DFT results

Q: What does CCSD(T)//ωB97X-D3(BJ) give for the gas-phase ion-pair formation e⁻ + TeMeBr → TeBr⁻ + CH3⁺ + e⁻ (remark: not checked against measurements)?
A: The thermochemical onset at 0 K is 9.63 eV.

Task: estimate the ωB97M-V//ωB97X-D3(BJ) result for the gas-phase dissociative electron attachment e⁻ + ZrF3(NMe2) → ZrF3⁻ + NMe2 (remark: not checked against measurements).
Answer: thermochemical onset at 0 K 2.83 eV

Q: What does ωB97M-V//ωB97X-D3(BJ) give for the gas-phase dissociative electron attachment e⁻ + n-C3F7I → n-C3F7⁻ + I (parent molecule: heptafluoro-1-iodopropane) (remark: not checked against measurements)?
A: The thermochemical onset at 0 K is 0.11 eV.

Q: What does ωB97M-V//ωB97X-D3(BJ) give for the dipolar dissociation (DD) channel e⁻ + HfH2F → F⁻ + [HfH2]⁺ + e⁻ (gas phase) (remark: not checked against measurements; a structure keeps a stray imaginary mode)?
A: The thermochemical onset at 0 K is 10.76 eV.

Task: estimate the ωB97M-V//ωB97X-D3(BJ) result for the MoO(NH2)⁻ + NH2 channel of dissociative attachment to MoO(NH2)2 in the gas phase (remark: not checked against measurements; a ground state's spin is unsure).
Answer: thermochemical onset at 0 K 2.76 eV

Task: estimate the PBE0-D3(BJ)//ωB97X-D3(BJ) result for I⁺ fragment ion production via e⁻ + NiI(NH2) → Ni(NH2) + I⁺ + 2e⁻ in the gas phase (remark: not checked against measurements; includes a large, rough spin-orbit shift).
Answer: thermochemical onset at 0 K 13.47 eV

Task: estimate the r2SCAN-D4//ωB97X-D3(BJ) result for e + TaF4Cl → F + TaF3Cl+ + 2e (dissociative ionization, gas phase) (remark: not checked against measurements).
Answer: thermochemical onset at 0 K 13.39 eV

Task: estimate the B2GP-PLYP-D3(BJ)//ωB97X-D3(BJ) result for the gas-phase dissociative electron attachment e⁻ + GeH2(SMe2) → GeH(SMe2) + H⁻ (remark: not checked against measurements).
Answer: thermochemical onset at 0 K 2.38 eV